Calculated properties

Task: estimate the r²SCAN+D3(BJ) result for W₃NbS₄Te₄ (Pm, monoclinic).
Answer: mean density of states in a window of roughly ±0.4 eV centred on E_F 0.290 states/eV per atom

Q: What does DFT (PBEsol) give for BiNa₂Tl (Pmmn, orthorhombic)?
A: The bulk modulus is 24 GPa.

Q: What does MACE-MPA-0 (machine-learned potential) give for Zn₄MgSe₂Te₃ (R3m, rhombohedral) (-2% uniaxial strain parallel to [112̄0])?
A: The average volume per atom is 28.0 Å³/atom.

Q: What does HSE06 hybrid DFT give for SnLiNO (Pmmn, orthorhombic)?
A: The calculated E_gap is 2.37 eV.

Task: estimate the PET-OMat-S (machine-learned potential) result for InAu₂Ti₃ (P4/mmm, tetragonal).
Answer: G_H 50.66 GPa, aggregate Young's modulus Y (VRH) 132.5 GPa, elastic stiffness c11 152.9 GPa, elastic stiffness c12 89.89 GPa, elastic stiffness c13 93.37 GPa and elastic stiffness c33 180.9 GPa

Q: What does DFT (PBEsol) give for FeMn3Ni3 (R3m)?
A: The crystal density is 9.180 g cm⁻³, the mean nearest-neighbor separation is 2.391 Å, the lattice parameter along the a axis is 2.434 Å, the c is 41.94 Å and the ⟨d⟩ from the Mn site to its 12 NNs is 2.426 Å.

Q: What does r2SCAN meta-GGA give for Lu₂MgB₆ (P6/mmm, hexagonal) (P6/mmm ordering, 33% unlike pairs)?
A: The mean density of states in a window of roughly ±0.4 eV centred on E_F is 0.192 states/eV per atom and the total energy minus that of the P6/mmm configuration in which 67% of pairs are unlike is 7.764 meV per atom.

Task: estimate the HSE06 hybrid DFT result for Mg₂Ge₂PSb₃ (C2, monoclinic).
Answer: calculated minimum direct band gap 1.189 eV

Q: What does HSE06 hybrid DFT give for GaSc₅P₆ (P4/mmm, tetragonal)?
A: The calculated E_gap is 0.00 eV.

Task: estimate the DFT (PBEsol) result for zinc fluoride (Fm3̄m, cubic).
Answer: crystal density 5.522 g cm⁻³, mean nearest-neighbor separation 2.161 Å, lattice parameter along the a axis 4.991 Å and ⟨d⟩ from the Zn site to its 8 NNs 2.161 Å
Measurements on ZnF2 (P42/mnm) find a density of 4.95 g/cm³ (298 K).

Q: What does PBE0 give for TlLaSeTe (P6̄m2, hexagonal) (-1.6% equibiaxial strain in (0001))?
A: The average volume per atom is 34.6 Å³/atom.

Task: estimate the MACE-MPA-0 (machine-learned potential) result for Co₆VTa (Pmm2, orthorhombic).
Answer: wavenumber of the lowest-lying optical phonon at the Brillouin zone centre (negative if imaginary) 94.44 cm⁻¹

Task: estimate the TASK result for AlAgGeS₄ (I4̄, tetragonal).
Answer: optical absorption threshold at 10 per micron 3.423 eV, reflectance at 589 nm 16.37 %, n at 589 nm 2.359, absorption index k at 589 nm 0.000, n at 193 nm 2.614 and absorption index k at 193 nm 1.441

Q: What does HSE06+D3(BJ) give for ZrSeTe (P1̄, triclinic) (in the unit cell of ReSeTe)?
A: The calculated E_gap is 0.00 eV.

Q: What does DFT (PBEsol) give for RhCoMnHf (F4̄3m, cubic) (+1% uniaxial deformation along [001], cell otherwise fixed)?
A: The magnetic moment per atom is 1.23 μB/atom.

Q: What does HSE12 give for Ir₈Re (I4/mmm, tetragonal)?
A: The average volume per atom is 14.0 Å³/atom.